[r2SCAN meta-GGA] HfZr3N4 [R-3m]: current spin polarisation (positive for majority spin) = 0.00 %, smallest principal value of the plasma frequency tensor = 7.53 eV, ħω_p (largest principal component) = 8.09 eV, resistivity–MFP product = 7.8 10⁻¹⁶ Ω m², minimum ρλ over the transport axes = 7.5 10⁻¹⁶ Ω m², ρλ along the worst axis = 8.5 10⁻¹⁶ Ω m²
[r2SCAN meta-GGA] rhombohedral MgB [R3̄m, #166]: current spin polarisation (positive for majority spin) = 0.00 %, smallest principal value of the plasma frequency tensor = 4.97 eV, ħω_p (largest principal component) = 6.11 eV, resistivity–MFP product = 13.7 10⁻¹⁶ Ω m², minimum ρλ over the transport axes = 12.3 10⁻¹⁶ Ω m², ρλ along the worst axis = 17.5 10⁻¹⁶ Ω m²
[r2SCAN meta-GGA] cubic Li₂AgSn [F4̄3m, #216]: current spin polarisation (positive for majority spin) = 0.00 %, smallest principal value of the plasma frequency tensor = 6.66 eV, ħω_p (largest principal component) = 6.66 eV, resistivity–MFP product = 12.1 10⁻¹⁶ Ω m², minimum ρλ over the transport axes = 12.1 10⁻¹⁶ Ω m², ρλ along the worst axis = 12.1 10⁻¹⁶ Ω m²
[r2SCAN meta-GGA] tetragonal NaAg₈Al₄ [I4/mmm, #139]: current spin polarisation (positive for majority spin) = 0.00 %, smallest principal value of the plasma frequency tensor = 4.73 eV, ħω_p (largest principal component) = 5.35 eV, resistivity–MFP product = 17.7 10⁻¹⁶ Ω m², minimum ρλ over the transport axes = 16.6 10⁻¹⁶ Ω m², ρλ along the worst axis = 20.1 10⁻¹⁶ Ω m²
[r2SCAN meta-GGA] NbMo [Pm-3m]: current spin polarisation (positive for majority spin) = 0.00 %, smallest principal value of the plasma frequency tensor = 8.41 eV, ħω_p (largest principal component) = 8.41 eV, resistivity–MFP product = 6.5 10⁻¹⁶ Ω m², minimum ρλ over the transport axes = 6.5 10⁻¹⁶ Ω m², ρλ along the worst axis = 6.5 10⁻¹⁶ Ω m²
[r2SCAN+rVV10] Ti2TaCo [P4/mmm]: current spin polarisation (positive for majority spin) = -16 %, square root of the Fermi-surface average of v_F² = 3.52 10⁵ m/s, smallest principal value of the plasma frequency tensor = 3.00 eV, resistivity–MFP product = 11.0 10⁻¹⁶ Ω m², minimum ρλ over the transport axes = 8.9 10⁻¹⁶ Ω m², ρλ along the worst axis = 20.3 10⁻¹⁶ Ω m²
[r2SCAN meta-GGA] tetragonal Ti₂ZnIn [P4/mmm, #123]: current spin polarisation (positive for majority spin) = 0.00 %, smallest principal value of the plasma frequency tensor = 2.01 eV, ħω_p (largest principal component) = 4.00 eV, resistivity–MFP product = 23.8 10⁻¹⁶ Ω m², minimum ρλ over the transport axes = 18.6 10⁻¹⁶ Ω m², ρλ along the worst axis = 55.1 10⁻¹⁶ Ω m²
[r2SCAN+rVV10] tetragonal Hf₃Se₂ [I4/mmm, #139]: current spin polarisation (positive for majority spin) = 0.00 %, square root of the Fermi-surface average of v_F² = 5.89 10⁵ m/s, smallest principal value of the plasma frequency tensor = 1.42 eV, resistivity–MFP product = 23.0 10⁻¹⁶ Ω m², minimum ρλ over the transport axes = 16.3 10⁻¹⁶ Ω m², ρλ along the worst axis = 125.1 10⁻¹⁶ Ω m²
[r2SCAN meta-GGA] α-Ta2C [P-3m1]: current spin polarisation (positive for majority spin) = 0.00 %, smallest principal value of the plasma frequency tensor = 3.74 eV, ħω_p (largest principal component) = 4.13 eV, resistivity–MFP product = 22.0 10⁻¹⁶ Ω m², minimum ρλ over the transport axes = 19.5 10⁻¹⁶ Ω m², ρλ along the worst axis = 23.6 10⁻¹⁶ Ω m²
[r2SCAN meta-GGA] trigonal KBa₂Bi₃O₉ [P3̄m1, #164]: current spin polarisation (positive for majority spin) = 0.00 %, smallest principal value of the plasma frequency tensor = 3.51 eV, ħω_p (largest principal component) = 3.99 eV, resistivity–MFP product = 35.7 10⁻¹⁶ Ω m², minimum ρλ over the transport axes = 31.7 10⁻¹⁶ Ω m², ρλ along the worst axis = 38.1 10⁻¹⁶ Ω m²
[r2SCAN+rVV10] tetragonal Nb₃Te₂ [I4/mmm, #139]: current spin polarisation (positive for majority spin) = 0.00 %, square root of the Fermi-surface average of v_F² = 5.45 10⁵ m/s, smallest principal value of the plasma frequency tensor = 1.53 eV, resistivity–MFP product = 17.5 10⁻¹⁶ Ω m², minimum ρλ over the transport axes = 12.4 10⁻¹⁶ Ω m², ρλ along the worst axis = 95.0 10⁻¹⁶ Ω m²
[r2SCAN meta-GGA] orthorhombic V₃C [Cmcm, #63]: current spin polarisation (positive for majority spin) = 0.00 %, smallest principal value of the plasma frequency tensor = 3.84 eV, ħω_p (largest principal component) = 4.12 eV, resistivity–MFP product = 12.3 10⁻¹⁶ Ω m², minimum ρλ over the transport axes = 10.8 10⁻¹⁶ Ω m², ρλ along the worst axis = 13.7 10⁻¹⁶ Ω m²
[r2SCAN meta-GGA] hexagonal Co₂Si₃ [P6₃/mmc, #194]: current spin polarisation (positive for majority spin) = 0.00 %, smallest principal value of the plasma frequency tensor = 3.60 eV, ħω_p (largest principal component) = 5.84 eV, resistivity–MFP product = 11.0 10⁻¹⁶ Ω m², minimum ρλ over the transport axes = 8.7 10⁻¹⁶ Ω m², ρλ along the worst axis = 23.1 10⁻¹⁶ Ω m²
[r2SCAN meta-GGA] tetragonal TaRu₄Ga₃ [I4/mmm, #139]: current spin polarisation (positive for majority spin) = 0.00 %, smallest principal value of the plasma frequency tensor = 4.33 eV, ħω_p (largest principal component) = 4.98 eV, resistivity–MFP product = 12.2 10⁻¹⁶ Ω m², minimum ρλ over the transport axes = 11.9 10⁻¹⁶ Ω m², ρλ along the worst axis = 12.9 10⁻¹⁶ Ω m²
[r2SCAN meta-GGA] cubic WRh₂Zn [Fm3̄m, #225]: current spin polarisation (positive for majority spin) = 4 %, smallest principal value of the plasma frequency tensor = 3.79 eV, ħω_p (largest principal component) = 3.79 eV, resistivity–MFP product = 10.1 10⁻¹⁶ Ω m², minimum ρλ over the transport axes = 10.1 10⁻¹⁶ Ω m², ρλ along the worst axis = 10.1 10⁻¹⁶ Ω m²
[r2SCAN meta-GGA] tetragonal LiPtPb₄ [I4/mcm, #140]: current spin polarisation (positive for majority spin) = 0.00 %, smallest principal value of the plasma frequency tensor = 3.84 eV, ħω_p (largest principal component) = 5.98 eV, resistivity–MFP product = 18.3 10⁻¹⁶ Ω m², minimum ρλ over the transport axes = 11.8 10⁻¹⁶ Ω m², ρλ along the worst axis = 25.0 10⁻¹⁶ Ω m²
[r2SCAN+rVV10] AuGeTe [P213]: current spin polarisation (positive for majority spin) = 0.00 %, square root of the Fermi-surface average of v_F² = 5.26 10⁵ m/s, smallest principal value of the plasma frequency tensor = 3.63 eV, resistivity–MFP product = 21.4 10⁻¹⁶ Ω m², minimum ρλ over the transport axes = 21.4 10⁻¹⁶ Ω m², ρλ along the worst axis = 21.4 10⁻¹⁶ Ω m²
[r2SCAN meta-GGA] Nb4CrSi3 [I4/mcm]: current spin polarisation (positive for majority spin) = 0.00 %, smallest principal value of the plasma frequency tensor = 1.86 eV, ħω_p (largest principal component) = 1.98 eV, resistivity–MFP product = 33.6 10⁻¹⁶ Ω m², minimum ρλ over the transport axes = 33.2 10⁻¹⁶ Ω m², ρλ along the worst axis = 34.5 10⁻¹⁶ Ω m²
[r2SCAN+rVV10] rhombohedral Ca₄Se₃ [R3̄m, #166]: current spin polarisation (positive for majority spin) = 0.00 %, square root of the Fermi-surface average of v_F² = 2.96 10⁵ m/s, smallest principal value of the plasma frequency tensor = 0.59 eV, resistivity–MFP product = 134.9 10⁻¹⁶ Ω m², minimum ρλ over the transport axes = 100.0 10⁻¹⁶ Ω m², ρλ along the worst axis = 446.8 10⁻¹⁶ Ω m²
[r2SCAN meta-GGA] orthorhombic Ti₃C₂N [Immm, #71]: current spin polarisation (positive for majority spin) = 0.00 %, smallest principal value of the plasma frequency tensor = 5.09 eV, ħω_p (largest principal component) = 5.68 eV, resistivity–MFP product = 11.6 10⁻¹⁶ Ω m², minimum ρλ over the transport axes = 10.7 10⁻¹⁶ Ω m², ρλ along the worst axis = 12.3 10⁻¹⁶ Ω m²
[r2SCAN meta-GGA] T2-molybdenum borosilicide: current spin polarisation (positive for majority spin) = 0.00 %, smallest principal value of the plasma frequency tensor = 4.51 eV, ħω_p (largest principal component) = 4.96 eV, resistivity–MFP product = 10.4 10⁻¹⁶ Ω m², minimum ρλ over the transport axes = 8.9 10⁻¹⁶ Ω m², ρλ along the worst axis = 11.4 10⁻¹⁶ Ω m²
[r2SCAN meta-GGA] orthorhombic NiBe₂ [Fddd, #70]: current spin polarisation (positive for majority spin) = 0.00 %, smallest principal value of the plasma frequency tensor = 3.51 eV, ħω_p (largest principal component) = 5.73 eV, resistivity–MFP product = 12.6 10⁻¹⁶ Ω m², minimum ρλ over the transport axes = 9.7 10⁻¹⁶ Ω m², ρλ along the worst axis = 22.3 10⁻¹⁶ Ω m²
[r2SCAN meta-GGA] orthorhombic CaAg₂Al [Pnma, #62]: current spin polarisation (positive for majority spin) = 0.00 %, smallest principal value of the plasma frequency tensor = 2.23 eV, ħω_p (largest principal component) = 4.21 eV, resistivity–MFP product = 25.8 10⁻¹⁶ Ω m², minimum ρλ over the transport axes = 17.4 10⁻¹⁶ Ω m², ρλ along the worst axis = 46.4 10⁻¹⁶ Ω m²
[r2SCAN meta-GGA] LaPtSi2 [Cmcm]: current spin polarisation (positive for majority spin) = 0.00 %, smallest principal value of the plasma frequency tensor = 3.30 eV, ħω_p (largest principal component) = 5.00 eV, resistivity–MFP product = 18.0 10⁻¹⁶ Ω m², minimum ρλ over the transport axes = 14.9 10⁻¹⁶ Ω m², ρλ along the worst axis = 29.2 10⁻¹⁶ Ω m²